Task: estimate the GGA-PBEsol result for AlNO4 (P2_1).
Answer: me* 0.56 m0

Task: estimate the mBJ result for YSi2NbO8 (I-4) (remark: doubtful).
Answer: me* 9.11 m0

Task: estimate the GLLB-SC result for W3MoS6Te2 (Pm).
Answer: me* 0.68 m0

Q: What does GGA-PBEsol give for WO3 (Pm-3m) (biaxial ε∥ = +1.5%, (110) plane) (remark: doubtful)?
A: The me* is 0.23 m0.
Measurements on unstrained WO3 (P21/c) find an electron mass of 0.9 m_e (298 K, approximate value).

Task: estimate the GGA-PBE result for TaNbO5 (P2/m) (biaxial ε∥ = +1.5%, (001) plane).
Answer: me* 1.30 m0

Q: What does GGA-PBE give for HfZr2SiO8 (C222)?
A: The me* is 0.88 m0.

Task: estimate the WC result for LaLu2ScO6 (P3m1).
Answer: me* 1.27 m0

Task: estimate the GGA-PBEsol result for Pb6SeTe5 (P2/m) (shear strain of +3% between the [100] and [001] directions).
Answer: me* 0.12 m0

Task: estimate the GLLB-SC result for MgO (biaxial ε∥ = +1.6%, (001) plane).
Answer: me* 0.41 m0

Q: What does GGA-PBEsol give for GeSi3O8 (C2) (biaxial ε∥ = +1.2%, (001) plane)?
A: The me* is 0.60 m0.

Q: What does GGA-PBEsol give for Cd3ZnS4 (Cm)?
A: The me* is 0.13 m0.

Q: What does GGA-PBEsol give for InGa2PAs2 (Imm2) (remark: doubtful: the gap is so narrow that the bands may be inverted)?
A: The me* is 0.03 m0.

Q: What does GGA-PBE give for SiGe5N8 (Pm) (+1.6% biaxial strain in (001), no Poisson relaxation)?
A: The me* is 0.25 m0.

Q: What does PBE+D3(BJ) give for WMo3S8 (Imm2) (under uniaxial strain of +0.75% in the [100] direction) (remark: doubtful)?
A: The me* is 0.59 m0.

Q: What does GGA-PBE give for Sr2ZrSnO6 (P4/mbm)?
A: The me* is 0.37 m0.

Task: estimate the r²SCAN result for Ga4AlNP4 (R3m).
Answer: me* 0.17 m0

Q: What does r²SCAN+rVV10 give for ScInSe2Te (R3m)?
A: The me* is 0.43 m0.

Q: What does GGA-PBE give for Si2GeN4 (P2_1/m) (under uniaxial strain of -1% in the [100] direction)?
A: The me* is 0.50 m0.

Task: estimate the r²SCAN result for Sr2HfZrO6 (I4/m).
Answer: me* 0.67 m0

Q: What does GGA-PBEsol give for NaAg3I4 (P-43m) (biaxial ε∥ = +1.5%, (001) plane)?
A: The me* is 0.21 m0.

Task: estimate the DFT-LDA result for Pb2SnTiO6 (R3m) (under uniaxial strain of +1.6% in the [0001] direction).
Answer: me* 1.01 m0

Q: What does GGA-PBEsol give for TiO2 (Fm-3m) (on the lattice of ZrO2)?
A: The me* is 0.88 m0.
Experiment gives unstrained TiO2 (anatase, I41/amd) an electron mass of 1 m_e (smallest effective mass, slightly oxygen-deficient).

Task: estimate the revPBE result for Pb2SSe (Pmm2) (remark: doubtful).
Answer: me* 0.15 m0

Task: estimate the GGA-PBEsol result for Hf3ZrO8 (I-42m) (in the unit cell of Hf3TiO8).
Answer: me* 0.86 m0